With r2SCAN+rVV10, we obtain for substitutional Sn on the Mo site with an adjacent H adatom in freestanding single-layer 2H-MoS$_{2}$ (remark: not checked against measurements) an E$_{b}$ for neutral defects (energy cost of separating the pair) of 1.58 eV.
With r2SCAN+rVV10, we obtain for free-standing 2H-WS$_{2}$ monolayer containing Al_W beside V_S (remark: not checked against measurements) an E$_{b}$ for neutral defects (energy cost of separating the pair) of 1.22 eV.